First-principles data

A sheet of WTe2 (+1.6% uniaxial strain in its plane, at right angles to a shortest lattice vector, other dimensions held) was studied in GGA-PBEsol, where its average distance from each atom to its closest neighbor equals 2.710 Å, its separation of the outermost nuclei along the surface normal equals 3.599 Å, its shortest W–neighbor distance in the first coordination shell equals 2.710 Å and its longest W bond length in the first coordination shell equals 2.719 Å.
Within GGA-PBE, a two-dimensional (2D) nanosheet of ordered Bi₂Se₀.₅Te₂.₅ (+2% uniaxial strain along the shortest lattice vector, other dimensions fixed) is found to have an average distance from each atom to its closest neighbor of 3.058 Å, a separation of the outermost nuclei along the surface normal of 7.559 Å, a shortest Se–neighbor distance in the first coordination shell of 2.868 Å and a longest Se bond length in the first coordination shell of 2.932 Å.
Sn5Sb (space group Cm) (+2.25% shear strain between [010] and [100]) was studied in GGA-PBE, where its average distance from each atom to its closest neighbor equals 3.075 Å, its shortest Sn–neighbor distance in the first coordination shell equals 3.062 Å and its longest Sn bond length in the first coordination shell equals 3.248 Å.
Hg2SSe (space group P3m1) (-3.6% biaxial strain in the (0001) plane, other dimensions held) was studied in GGA-PBEsol, where its average distance from each atom to its closest neighbor equals 2.515 Å, its shortest S–neighbor distance in the first coordination shell equals 2.479 Å and its longest S bond length in the first coordination shell equals 2.512 Å.
Within DFT-LDA, Fe2Co2Pd (space group I4mm) (+2.25% biaxial strain in the (100) plane, other dimensions held) is found to have an average distance from each atom to its closest neighbor of 2.447 Å, a shortest Co–neighbor distance in the first coordination shell of 2.367 Å and a longest Co bond length in the first coordination shell of 2.820 Å.
romarchite (SnO) (+2% (001) biaxial strain, out-of-plane dimension fixed) was studied in r2SCAN+D3(BJ), where its average distance from each atom to its closest neighbor equals 2.242 Å, its shortest O–neighbor distance in the first coordination shell equals 2.242 Å and its longest O bond length in the first coordination shell equals 2.242 Å.
tetragonal Cr₃MoO₁₂ (space group P4mm, no. 99) was studied in r²SCAN (remark: doubtful), where its average distance from each atom to its closest neighbor equals 1.682 Å and its unit cell dimension c equals 9.039 Å.
Within GGA-PBEsol, AlB2-type NbB₂ (+2% [0001] uniaxial strain, lateral dimensions fixed) is found to have an average distance from each atom to its closest neighbor of 2.008 Å, a shortest Nb–neighbor distance in the first coordination shell of 2.451 Å and a longest Nb bond length in the first coordination shell of 2.451 Å.
Within GGA-PBEsol, monoclinic Zr₄PtZn (space group C2/m, no. 12) (+3% [100] uniaxial strain, lateral dimensions fixed) is found to have an average distance from each atom to its closest neighbor of 2.897 Å, a shortest Zr–neighbor distance in the first coordination shell of 2.894 Å and a longest Zr bond length in the first coordination shell of 3.827 Å.
Within r²SCAN, rhombohedral V₂CSi (space group R3̄m, no. 166) (at the lattice parameters of Ta₂CSi) is found to have an average distance from each atom to its closest neighbor of 2.286 Å and an average of the 3 shortest interatomic distances from the V site of 2.080 Å.
tetragonal BaSr₂Ta₃O₉ (space group P4/mmm, no. 123) (at the lattice parameters of BaSr₂Ru₃O₉) was studied in GGA-PBE, where its average distance from each atom to its closest neighbor equals 2.155 Å and its average of the 6 shortest interatomic distances from the Ta site equals 1.999 Å.
orthorhombic HfSn₃O₈ (space group C222, no. 21) (at the lattice parameters of HfTi₃O₈) was studied in GGA-PBEsol, where its average distance from each atom to its closest neighbor equals 1.952 Å and its average of the 6 shortest interatomic distances from the Sn site equals 1.983 Å.